At the r²SCAN level, Cr2TiW2N5 [No. 187] (P-6m2 ordering, 10% unlike pairs) (remark: doubtful: it includes the strain energy of another functional's geometry) shows an enthalpy of formation of -0.7 eV per atom.
According to LDA, Pt3CoGe4 [Pm] (remark: doubtful: it includes the strain energy of another functional's geometry) has an enthalpy of formation of -0.5 eV per atom.
According to r²SCAN, PdCuSn6 [R-3] has an enthalpy of formation of 0.0 eV per atom.
According to PBEsol, HfZr4MoSi4 [No. 83] has an enthalpy of formation of -0.9 eV per atom.
According to SCAN+rVV10, Co3Pt2Fe3 [No. 166] (remark: doubtful: it includes the strain energy of another functional's geometry) has an enthalpy of formation of -0.2 eV per atom.
At the SevenNet-0 (machine-learned potential) level, AlTi2NbN4 [No. 160] shows an enthalpy of formation of -1.4 eV per atom.
According to BEEF-vdW, CoAgCu3 [No. 160] has an enthalpy of formation of 0.2 eV per atom.
At the LAK level, Fe2ZnSn4 [R-3m] (remark: not the ground state; doubtful: it includes the strain energy of another functional's geometry) shows an enthalpy of formation of 0.3 eV per atom.
According to BEEF-vdW, triuranium octaoxide [No. 65] (Cmmm symmetry prior to relaxation) (remark: doubtful: it includes the strain energy of another functional's geometry) has an enthalpy of formation of -3.3 eV per atom. As measured, U3O8 (alpha) has a formation enthalpy of -3574.8 kJ/mol (298 K).
According to r²SCAN, SrPb5Te6 [No. 12] has an enthalpy of formation of -0.8 eV per atom.
According to r²SCAN, C20H14MnO10 [No. 2] (remark: doubtful: it includes the strain energy of another functional's geometry) has an enthalpy of formation of -0.5 eV per atom.
According to SevenNet-0 (machine-learned potential), Ca2HfTiO6 [No. 87] has an enthalpy of formation of -3.3 eV per atom.
According to MACE-MPA-0 (machine-learned potential), InAl2B2As5 [No. 1] (P1 ordering, 63% unlike pairs) has an enthalpy of formation of 0.0 eV per atom.
At the PET-OMat-S (machine-learned potential) level, LiAgBi2Se4 [P2/m] shows an enthalpy of formation of -0.5 eV per atom.
According to MACE-MPA-0 (machine-learned potential), Pt3Si [No. 221] has an enthalpy of formation of -0.3 eV per atom. Measurements on Pt3Si (phase not stated) find a formation enthalpy of -211 kJ/mol, or -0.546 eV/atom (298 K).
At the r²SCAN level, NiPSiO [Pmc21] shows an enthalpy of formation of -1.0 eV per atom.
At the PET-OMat-S (machine-learned potential) level, Pt3Rh2CuAl6 [No. 65] shows an enthalpy of formation of -0.9 eV per atom.
According to r2SCAN+rVV10, V2MoTe6 [No. 2] (remark: doubtful) has an enthalpy of formation of -0.3 eV per atom.
According to MACE-MPA-0 (machine-learned potential), CeInOSe2 [P4/nmm] has an enthalpy of formation of -1.8 eV per atom.
At the PET-OMAD-S (machine-learned potential) level, Ti4InSnC2 [P-6m2] shows an enthalpy of formation of -0.8 eV per atom.
According to PET-OMat-S (machine-learned potential), Ti6MgS2 [No. 189] has an enthalpy of formation of -0.4 eV per atom.
According to LDA, MgSc2Ni [No. 123] has an enthalpy of formation of -0.3 eV per atom.
At the PBEsol level, Sn7Si [No. 8] shows an enthalpy of formation of 0.1 eV per atom.
According to BLYP, La2Al [No. 62] (remark: doubtful: it includes the strain energy of another functional's geometry) has an enthalpy of formation of -0.3 eV per atom.
According to SOGGA, Ta3V3In2 [No. 107] has an enthalpy of formation of 0.0 eV per atom.
At the PET-OMat-S (machine-learned potential) level, YNi2Zn [No. 51] shows an enthalpy of formation of -0.4 eV per atom.
At the PBEsol level, Zn5Se4Te [No. 71] shows an enthalpy of formation of -0.4 eV per atom.
At the PET-OMAD-S (machine-learned potential) level, Sb4As2SeS2 [No. 2] (P-1 configuration) shows an enthalpy of formation of -0.1 eV per atom.
According to SevenNet-0 (machine-learned potential), YLu2TaO7 [No. 63] has an enthalpy of formation of -3.5 eV per atom.
According to SCAN+rVV10, Ta2Nb2Ru5 [No. 71] (remark: doubtful: it includes the strain energy of another functional's geometry) has an enthalpy of formation of -0.3 eV per atom.
According to r²SCAN, Zr4Ir4Si3Ge [No. 6] has an enthalpy of formation of -1.1 eV per atom.
At the MACE-MPA-0+D3(BJ) (machine-learned potential) level, Ca3Ga3Si2SbO14 [No. 150] shows an enthalpy of formation of -2.7 eV per atom.